We ran PBEsol on HSE06 geometries on Mg at the Sn position (MgSn) in cassiterite (SnO2) (charge 0, spin 1, about C2v symmetry, nucleus: Mg with 6 O at 2.01 to 2.22 Å, part of the defect, 2.22 Å from the atom with the most spin) (remark: not a gapped ground state in this method; the isotropic part lacks core polarization) and found that its isotropic ²⁵Mg hyperfine coupling a is 1.40 MHz and its axial ²⁵Mg hyperfine coupling b (A∥ = a + 2b) is 0.06 MHz.
When Mg at the Si position next to H at an interstitial site (Mg_Si–H_i) in α-quartz SiO2 (P3221) (charge 0, spin 1/2, about C1 symmetry, nucleus: Mg with 4 O at 1.80 to 1.99 Å, part of the defect, 1.89 Å from the atom with the most spin) is calculated with DFT-HSE06 (remark: the isotropic part lacks core polarization), the isotropic ²⁵Mg hyperfine coupling a is 4.78 MHz and the axial ²⁵Mg hyperfine coupling b (A∥ = a + 2b) is 0.14 MHz.
We ran DD-PBE0 on HSE06 geometries on Mg at the Si position next to a missing N atom (MgSi–VN) in beta-Si3N4 (charge 0, spin 1/2, on the N site with 3 Si at a mean 1.73 Å, about Cs symmetry, nucleus: Mg with 3 N at 1.93 to 1.94 Å, part of the defect, 3.2 Å from the atom with the most spin) (remark: this charge is never the stable one; the isotropic part lacks core polarization) and found that its isotropic ²⁵Mg hyperfine coupling a is -9.16 MHz and its axial ²⁵Mg hyperfine coupling b (A∥ = a + 2b) is -1.57 MHz.
When a magnesium divacancy (VMg–VMg) in rock-salt MgO (charge -2, spin 1, about D2h symmetry, nucleus: Mg with 6 O at 2.04 to 2.16 Å, 2.11 Å from the atom with the most spin, mean of 4 alike) is calculated with DFT-HSE06 (remark: the isotropic part lacks core polarization), the isotropic ²⁵Mg hyperfine coupling a is 1.17 MHz and the axial ²⁵Mg hyperfine coupling b (A∥ = a + 2b) is -0.15 MHz.
When Mg on Ga's site next to interstitial H in beta-Ga2O3 (C2/m) (charge +1, spin 1/2, on the Ga site with 6 O at a mean 2.00 Å, about C1 symmetry, nucleus: Mg with 6 O at 1.97 to 2.18 Å, part of the defect, 2.13 Å from the atom with the most spin) is calculated with r²SCAN on HSE06 geometries (remark: the isotropic part lacks core polarization), the isotropic ²⁵Mg hyperfine coupling a is 2.16 MHz and the axial ²⁵Mg hyperfine coupling b (A∥ = a + 2b) is -0.20 MHz.
When Mg on C's site in C (Fd-3m) (charge -1, spin 1/2, about C3v symmetry, nucleus: Mg with 12 C at 1.83 to 2.57 Å, part of the defect, 1.88 Å from the atom with the most spin) is calculated with r²SCAN on HSE06 geometries (remark: the isotropic part lacks core polarization), the isotropic ²⁵Mg hyperfine coupling a is 6.78 MHz and the axial ²⁵Mg hyperfine coupling b (A∥ = a + 2b) is -6.86 MHz.
When a substitutional Mg atom (MgSi) in Si-I (charge +1, spin 3/2, about Td symmetry, nucleus: Mg with 4 Si at 2.59 to 2.62 Å, part of the defect and with the most spin) is calculated with PBEsol on HSE06 geometries (remark: a mean over unlike nuclei or directions; the isotropic part lacks core polarization), the isotropic ²⁵Mg hyperfine coupling a is 0.09 MHz and the axial ²⁵Mg hyperfine coupling b (A∥ = a + 2b) is 0.00 MHz.